HSE06 on r2SCAN geometries gives an O atom (bonded to 2 In and 2 Zn; 3.20 Å from the defect) at an O vacancy with one H 2.6 Å away (charge -1; as H on metal; the missing O was bonded to 2 In and 2 Zn; the metals nearest to the vacant site are Zn at 1.6 Å, In at 1.9 Å, In at 2.1 Å, Zn at 2.5 Å and Zn at 3.5 Å) in a-InGaZnO (In:Ga:Zn = 2:1:1) (remark: such values missed their lab check; a learned potential made the glass; metals trap two of the electrons, and in HSE06 such forms are almost never as stable as charge +1) a ¹⁷O quadrupole coupling constant (C_Q) of 1.84 MHz.

r2SCAN gives a Zn atom (bonded to 4 O; 2.73 Å from the defect) at interstitial H (charge -1; as H on metal; nearest metals Ga at 1.6 Å, In at 2.2 Å, Zn at 2.6 Å, Zn at 2.7 Å and Ga at 3.6 Å) in a-InGaZnO (In:Ga:Zn = 1:1:2) (remark: such values missed their lab check; a learned potential made the glass; usually not the lowest form at this charge; includes a lasting rearrangement of the glass) a ⁶⁷Zn NMR quadrupolar coupling parameter C_Q of -11.0 MHz and an EFG asymmetry parameter η of 0.62.

r2SCAN gives Al on Hf's site next to La on Hf's site in HfZrO4 (Pc) (polar orthorhombic phase, Hf and Zr in alternate (001) planes, charge -2) (remark: such values missed their lab check) an O 1s BE shift vs. defect-free bulk in the initial-state approximation (single atom 4.0 Å from the defect centre, higher-valued of 2 environments at this distance) of -0.48 eV and an initial-state O 1s core-level binding energy shift relative to the pristine crystal for an atom 4.1 Å from the defect center of -0.53 eV.

rev-vdW-DF2 predicts that manganese interstitial embedded in the layer of an unsupported 2H-MoTe2 monolayer (remark: not checked against measurements) has a neutral defect formation energy (α-manganese reference) of 1.14 eV.

DD-PBE0 on HSE06 geometries gives Si on Hf's site next to Si on Hf's site in HfSiO4 (I41/amd) (charge +3, spin 3/2, about C1 symmetry, nucleus: O with 1 Si at 1.64 Å and 2 Hf at 2.15 to 2.22 Å, 4.43 Å from the atom with the most spin) a Fermi contact hyperfine coupling a_iso of ¹⁷O of -3.95 MHz, a ¹⁷O dipolar hyperfine coupling T (A∥ = a_iso + 2T) of -3.70 MHz, a ¹⁷O quadrupole coupling constant of -2.46 MHz and a net spin within the atom's Voronoi cell of 0.059 electrons.

r2SCAN with a full core hole predicts that an O atom (of a hydroxyl; neighbours In at 2.09 Å (which has 5 O), In at 2.17 Å (6 O); H at 0.980 Å; 0.98 Å from the defect) at interstitial H (charge +1; as a hydroxyl; nearest metals Zn at 2.3 Å, In at 2.6 Å, In at 2.8 Å, In at 2.9 Å and Zn at 3.2 Å) in amorphous ternary oxide containing indium and zinc in a mole ratio of 1 to 2 (broadened by 1 eV, energy scale aligned to the experimental peak of ZnO) (remark: not checked against measurements; a learned potential made the glass) has an O K-edge absorption cross section at the 1st of 2 peaks of 0.97 Mb and an O K-edge absorption cross section at the 2nd of 2 peaks of 1.28 Mb.

r2SCAN+rVV10 gives one Cd atom on a free-standing InSe monolayer missing one Se atom from its upper face (as adsorbed, bottom-side approach) a net Bader charge of Cd of 0.07 e, a Hirshfeld magnetic moment of Cd of 0.00 μ_B, a spin moment of the whole cell (N↑ − N↓) of 0.0 μ_B and a minimum Cd–Se distance of 3.56 Å.

optB86b-vdW on r2SCAN geometries predicts that W impurity in Ni3Si (Pm-3m) (chemical-potential range limited by precipitation of the pure elements or by vacancies forming spontaneously, without other compounds as competing phases) (remark: not checked against measurements) has a Q_int (equilibrium, Ni-rich, from the most stable site) of 6.46 eV and a Q_int (equilibrium, Si-rich, from the most stable site) of 5.03 eV.

LDA predicts that a bilayer of H-WSTe (S-W-Te from the bottom) in AbA BaB stacking (bottom-up stacking notation, uppercase anions) (remark: not checked against measurements; rough, as the gap is nearly or fully closed) has an interlayer spacing d (between the facing atomic planes) of 3.109 Å, an electrostatic potential difference (vacuum above minus vacuum below) of 2513.6 mV, an ω_shear (rigid layers) of 18.2 1/cm and an interlayer breathing mode of rigid layers of 28.6 1/cm.

r2SCAN predicts that a Ga atom (bonded to 4 O; to 5 O without the defect; 1.96 Å from the defect) at an O vacancy (charge 0; the missing O was bonded to 3 Ga; nearest metals Ga at 1.4 Å, Ga at 1.6 Å, Ga at 2.0 Å, Zn at 3.4 Å and Ga at 3.5 Å) in amorphous ternary oxide containing gallium and zinc in a mole ratio of 2 to 1 (remark: not checked against measurements; a learned potential made the glass; with the core hole its sign may differ) has a ΔEB(Ga 1s, initial state) with respect to the pristine-film Ga average of 0.47 eV and an initial-state gallium 1s core-electron binding energy minus that of the same atom without the defect of 0.65 eV.

RPBE on rescaled r2SCAN geometries gives one Br atom captured by the Al monovacancy in Al3Ti (I4/mmm) (minimum-energy site among the crystallographically distinct Al positions) (remark: not checked against measurements) a log10 of the vacancy concentration per host atom required to trap 50% of the Br at 100 °C of -64.5, a log10 of the vacancy concentration per host atom required to trap 50% of the Br at 400 °C of -35.5 and a log10 of the vacancy concentration per host atom required to trap 50% of the Br at 800 °C of -22.1.

r2SCAN+rVV10//rev-vdW-DF2 gives Si2H6 adsorbed on Ni/Si-terminated NiSi(111) precovered with 2.6 PF3 per nm² (1.16 nm² cell) (remark: the same calculation in rev-vdW-DF2 missed its lab check on clean surfaces) an adsorption energy ΔE_ads (exothermic negative) of -0.42 eV.

HISS predicts that W on Ga's site with added H near the interface of amorphous Al2O3 on β-Ga2O3(-201) (β-Ga2O3, 0.3 Å from interface 1) (remark: one site in one model; a metastable level in HSE06; the passivant doesn't stay bonded at the defect; not checked against measurements) has a (+3/+2) defect level above EV of β-Ga2O3 of 3.87 eV and a (+2/+1) defect level above EV of β-Ga2O3 of 4.35 eV.

r2SCAN gives N_{O}–V_{Al} in alpha-Al2O3 (R-3c) (charge -3, C1 symmetry, local vibrational mode: the only one) (remark: its lab check passed, but had no case like this; may lie within the host's longitudinal optical band) an ω_harm of 926 1/cm and a ν̃_harm (¹⁴N → ¹⁵N at the defect's N) of 905 1/cm.

r2SCAN ΔSCF on r2SCAN+rVV10 geometries gives a C atom (bonded to 3 H and N; one of 6 alike) of intact adsorbed Al(NMe2)3 on Ru(0001), with a full layer of H in fcc hollows (coverage 0.99 per nm²) (remark: its lab check passed, but had no case like this; a bond of the surface opens) a C 1s binding energy (referenced to the Fermi level, calibrated to one measured line) of 284.92 eV.

ωB97M-V with measured sublimation enthalpies and rev-vdW-DF2's formation energy of the solid gives the reaction Ni(CH2CHCH2)Cp(g) + AlI3(g) → NiAl(s) + CpH(g) + 1/2 CH2CHCHCH2(g) + 1/2 C2H2(g) + 3/2 I2(g) (remark: this method missed its lab check) a reaction enthalpy at 298 K of 1.86 eV.

r2SCAN with half a core hole gives an O atom (neighbours In at 2.10 Å (which has 6 O), In at 2.13 Å (6 O), In at 2.18 Å (5 O), In at 2.39 Å (4 O); 3.07 Å from the defect) at an O vacancy (charge 0; the missing O was bonded to 4 In; nearest metals In at 1.9 Å, In at 2.2 Å, In at 2.3 Å, In at 2.7 Å and In at 3.9 Å) in a-InGaZnO (In:Ga:Zn = 4:1:1) (broadened by 1 eV, energy scale aligned to the experimental peak of ZnO) (remark: not checked against measurements; a learned potential made the glass) an absorption cross-section at the only O K-edge peak of 1.40 Mb.

rev-vdW-DF2 gives the band of the torsion of SH bonded to Zn (mixed with the torsion of SH2 bonded to Zn; one mode per cell) at the reacting site before the step S-H* + MoO2Cl2 → S-MoO2Cl* + HCl on zinc-blende ZnS(110) with 1 ML of H2S (one per surface Zn), one-third dissociated into SH and H (1.2 nm² supercell) (remark: not checked against measurements; less sure, as it couples to atoms that were held) an IR intensity per cell from the dynamic dipole normal to the surface of 0.1 km/mol.

rev-vdW-DF2 gives a single sulfur adatom on bare TiN(111) ending in Ti (remark: the program warned about an electronic state) a shortest distance to an Ti atom at the transition state of the lowest-barrier hop of 2.35 Å, an adatom z coordinate at the saddle point of the easiest hop, with the clean surface's topmost atom at z = 0 of 1.78 Å, a Bader charge at the saddle point of the lowest-barrier hop of -1.09 e and an abs(ms) of the adatom from Hirshfeld partitioning, saddle point of the lowest-barrier hop of 0.01 μ_B.

harmonic transition-state theory on optB88-vdW//rev-vdW-DF2 predicts that SiCl2OH(ads) → SiCl2(ads) + OH(ads) on Mo/Si-terminated t-MoSi2(110) (remark: the same calculation in rev-vdW-DF2 missed its lab check on barriers) has a log10 of the backward rate constant in site⁻¹ s⁻¹ at 300 °C and unit coverages of 11.1.

r2SCAN+rVV10 predicts that a shorted capacitor of wurtzite Al0.67Sc0.33N (0001) between Pt(111) electrodes (8 cation planes thick, ordered alloy with zigzag chains of the rarer cation, fcc Pt strained to fit the film, abrupt single-domain model, with Ta in place of the metal of the electrode's first plane at its top interface, polarized toward the top interface, planes counted from the interface that the polarization points away from) (remark: not checked against measurements; an electrode reconstructed) has an average Bader charge of the cations in cation plane 7 of 2.23 e and an average Bader charge of the cations in cation plane 8 of 2.04 e.

r2SCAN+rVV10 gives the Pt(111)/wz-AlN(0001)/Pt(111) heterostructure under short-circuit conditions (8 cation planes thick, fcc Pt strained to fit the film, abrupt single-domain model, with 2/3 N added for each outermost cation at its top interface, polarized toward the top interface) (remark: the same calculation in HSE06 missed its lab check; an electrode reconstructed) a Schottky barrier for electrons ΦBn (P away from the contact) of 3.50 eV, an electron SBH at the interface on the head side of the polarization vector of 3.27 eV, an EF − EV at the interface that the polarisation points away from of 1.42 eV and a hole SBH at the interface on the head side of the polarization vector of 1.65 eV.

rev-vdW-DF2 gives Pt(CH2CHCH2)2 adsorbed on Si-terminated PtSi(011) (axes b < a < c) precovered with 5.7 Cl per nm² (1.58 nm² cell) a total net Bader charge summed over the adsorbate atoms of -1.21 e, a change in work function due to adsorption of -0.45 eV and a highest harmonic vibrational frequency of the adsorbate of 3126 1/cm.

DD-PBE0 on HSE06 geometries gives Be on Al's site next to Ti on Al's site in wurtzite AlN (P63mc) (charge +1, spin 1/2, about Cs symmetry, nucleus: Ti with 4 N at 1.91 Å, part of the defect, 5.0 Å from the atom with the most spin) (remark: not checked against measurements) a ⁴⁷Ti quadrupolar coupling constant of 12.4 MHz.

HSE06 on r2SCAN geometries gives an O atom (bonded to 3 Ga; 3.82 Å from the defect) at interstitial H (charge +1; as a hydroxyl; nearest metals Ga at 2.3 Å, Ga at 2.6 Å, In at 2.6 Å, In at 3.0 Å and Ga at 3.0 Å) in amorphous In-Ga-Zn oxide (In:Ga:Zn = 2:3:1) (remark: such values missed their lab check; a learned potential made the glass) a ¹⁷O quadrupole coupling constant (C_Q) of 5.28 MHz.

LAK on r2SCAN geometries gives an O atom (bonded to 2 In and 1 Zn; 3.20 Å from the defect) at an O vacancy (charge +2; the missing O was bonded to 4 Zn; nearest metals Zn at 1.9 Å, Zn at 2.1 Å, Zn at 2.4 Å, Zn at 2.9 Å and Zn at 2.9 Å) in amorphous ternary oxide containing indium and zinc in a mole ratio of 1 to 3 (remark: such values missed their lab check; a learned potential made the glass) a ¹⁷O quadrupole coupling constant (C_Q) of 4.74 MHz.

r2SCAN predicts that an O atom (bonded to 4 In; 3.02 Å from the defect) at an O vacancy (charge +2; the missing O was bonded to 3 In and 1 Zn; nearest metals In at 2.3 Å, In at 2.3 Å, In at 2.6 Å, Zn at 2.7 Å and In at 3.3 Å) in amorphous In-Zn oxide (In:Zn = 2:1) (remark: such values missed their lab check; a learned potential made the glass; includes a lasting rearrangement of the glass) has a ¹⁷O quadrupole coupling constant (C_Q) of 3.73 MHz and an EFG asymmetry parameter η of 0.41.

r2SCAN+rVV10 predicts that a freestanding WSe2 monolayer with adsorbed B2H6 (undissociated, 0.66 molecules/nm²) has an energy cost of deforming the surface to its adsorbed geometry of 0.00 eV, a ΔE_def of the adsorbate of 0.00 eV, an E_int between the deformed adsorbate and surface of -0.22 eV and a nonlocal dispersion contribution to the adsorption energy of -0.16 eV.

r2SCAN on r2SCAN+rVV10 geometries predicts that 2H-MoSe2 (P63/mmc) with a substitutional Cl_Se density of 5.0×10²⁰ cm⁻³ (1.56% of the Se sublattice) (bulk layered host, neutral dopants in periodic supercell geometry, lattice held at undoped r2SCAN+rVV10 values, site sym. 3m, w/o SOC) (remark: not checked against measurements; another form is close in energy, and other methods may prefer it) has an energy of the conduction valley at 0.25 along K→H above the CBM, undoped host of 0.179 eV, a doped-minus-undoped energy of the conduction valley at 0.25 of the way from K to H relative to the conduction band edge of 0.065 eV, an energy depth of the K valence valley under the valence band edge, undoped host of 0.323 eV and a change in the K-point valence valley depth below the VBM due to doping of -0.007 eV.

DD-r2SCAN gives Li_{Zn}–Na_{Zn} in wurtzite ZnO (minimum-energy configuration at every charge state) (remark: not checked against measurements) a lowest principal value of the elastic dipole tensor for q = -1, EF = E_VBM (positive = expansive) of 2.4 eV, an elastic dipole P_mid (intermediate eigenvalue, positive for outward expansion of the crystal), charge -1, EF = VBM of 3.3 eV and an elastic dipole tensor, max. principal value (q = -1, EF at VBM, > 0 for expansion) of 3.7 eV.

rev-vdW-DF2 predicts that Pd substituting for one W atom at a depth of 1.2 Å in Si-terminated tetragonal WSi2(112) (remark: this method missed its lab check on pure metals) has a substitution energy of Pd for W relative to bulk Pd and bulk W of 0.30 eV and a segregation energy relative to the equivalent site 5.1 Å below the surface (negative if this site is favored) of -0.89 eV.

DD-RSH-CAM gives Sn on P's site in GaAl3P4 (P-43m) (an ordered alloy) (remark: a charge may not be stable; this method missed its lab check) a maximum stable charge state of 2 e.